Calculations on an O atom (in H2O2Zr; bonded to H and Zr) of the adsorbed product of the step O-H* + O-Zr(OH)3* → (O)2Zr(OH)2* + H2O (earlier: ZrCl4 binds at O-H and loses Cl as HCl, then H2O replaces the grafted group's Cl with OH, releasing HCl (three times)) on HfO2(-111) (monoclinic, hydroxylated, 2.3 terminal OH nm⁻² + 2.3 bridging OH nm⁻²) (0.76 nm⁻² coverage) with HSE06 ΔSCF on r²SCAN+rVV10 geometries (remark: its lab check passed, but had no case like this; the product may have lower forms) yield a core-level O 1s binding energy (from the vacuum level of the adsorbate-free surface, calibrated to one measured line) of 537.04 eV and a core-level O 1s binding-energy shift (relative to the substrate's own line) of 1.85 eV.

Calculations on a surface O atom (bonded to 3 Zr, and to Zr of the adsorbate; 1.1 Å below the adsorbate-free surface's top heavy atom) beside the adsorbed product of the step O-H* + ZrBr4 → O-ZrBr3* + HBr on hydroxylated monoclinic ZrO2(-111), with 4.5 bridging OH per nm² (coverage 0.75 per nm²) with r²SCAN ΔSCF on r²SCAN+rVV10 geometries (remark: its lab check passed, but had no case like this; the product may have lower forms) yield a core-level O 1s binding energy (from the vacuum level of the adsorbate-free surface, calibrated to one measured line) of 534.45 eV, a core-level O 1s binding-energy shift (relative to the substrate's own line) of -0.21 eV, an initial-state part of the O 1s shift (relative to the substrate's own line) of -0.13 eV and a final-state (screening) part of the O 1s shift (relative to the substrate's own line) of -0.08 eV.

Calculations on an O atom (in C9H21O3Ti; bonded to C and Ti; one of 3 alike) of the adsorbed product of the step O-SiMe3* + Ti(OiPr)4 → O-Ti(OiPr)3* + SiMe3(OiPr) (earlier: SiMe3(NMe2) binds at O-H and loses NMe2 as HNMe2) on α-cristobalite SiO2(101) surface with 4.9 single silanol groups per nm² (0.61 nm⁻² coverage) with r²SCAN ΔSCF on r²SCAN+rVV10 geometries (remark: its lab check passed, but had no case like this; the product may have lower forms) yield a core-level O 1s binding energy (from the vacuum level of the adsorbate-free surface, calibrated to one measured line) of 537.10 eV, a core-level O 1s binding-energy shift (relative to the substrate's own line) of -0.87 eV, an initial-state part of the O 1s shift (relative to the substrate's own line) of 0.09 eV and a final-state (screening) part of the O 1s shift (relative to the substrate's own line) of -0.96 eV.

With HSE06 ΔSCF on r²SCAN+rVV10 geometries, we obtain for a surface O atom (bonded to 2 Al, and to Al of the adsorbate; 2.2 Å below the adsorbate-free surface's top heavy atom) beside the adsorbed product of the step O-H* + AlMe3 → O-AlMe2* + CH4 on amorphous Al2O3 with 7.2 OH per nm² (coverage 0.90 per nm²) (remark: its lab check passed, but had no case like this; one small patch, and a learned potential made the glass; the surface is metastable, as it has a lower form; the product may have lower forms) a core-level O 1s binding energy (from the vacuum level of the adsorbate-free surface, calibrated to one measured line) of 536.61 eV and a core-level O 1s binding-energy shift (relative to the substrate's own line) of 0.62 eV.

With PBEsol ΔSCF on r²SCAN+rVV10 geometries, we obtain for a surface O atom (bonded to 2 Ti, and to Ti of the adsorbate; 1.1 Å below the adsorbate-free surface's top heavy atom) beside the adsorbed product of the step O-H* + Ti(OMe)4 → O-Ti(OMe)3* + MeOH on (001)-oriented anatase TiO2 after surface hydroxylation (4.7 × 10¹⁴ terminal OH groups/cm²) (0.78 nm⁻² coverage) (remark: its lab check passed, but had no case like this; the real surface's full reconstruction is left out; the product may have lower forms) a core-level O 1s binding energy (from the vacuum level of the adsorbate-free surface, calibrated to one measured line) of 535.33 eV and a core-level O 1s binding-energy shift (relative to the substrate's own line) of -0.35 eV.

Calculations on a surface O atom (bonded to 3 Zn, and to Si of the adsorbate; 0.2 Å above the adsorbate-free surface's top heavy atom) beside the adsorbed product of the step SiH2(NEt2)2 → SiH2(NEt2)* + NEt2* on bare (10-10) facet of hexagonal wurtzite ZnO (0.75 nm⁻² coverage) with PBEsol ΔSCF on r²SCAN+rVV10 geometries (remark: its lab check passed, but had no case like this; the product may have lower forms) yield a core-level O 1s binding energy (from the vacuum level of the adsorbate-free surface, calibrated to one measured line) of 536.85 eV and a core-level O 1s binding-energy shift (relative to the substrate's own line) of 1.24 eV.

Calculations on a surface O atom (bonded to 3 La, and to Zr of the adsorbate; 0.1 Å below the adsorbate-free surface's top heavy atom) beside the adsorbed product of the step O-H* + O-Zr(C5H5)(NMe2)2* → (O)2Zr(C5H5)(NMe2)* + HNMe2 (earlier: ZrCp(NMe2)3 binds at O-H and loses NMe2 as HNMe2) on hydroxylated hexagonal La2O3(0001) with a surface OH concentration of 10.0 × 10¹⁴ cm⁻² (0.83 nm⁻² coverage) with PBEsol ΔSCF on r²SCAN+rVV10 geometries (remark: its lab check passed, but had no case like this; one of several forms of this termination; the surface is metastable, as it has a lower form; the product may have lower forms; a little less sure, as it converged slowly) yield a core-level O 1s binding energy (from the vacuum level of the adsorbate-free surface, calibrated to one measured line) of 532.82 eV.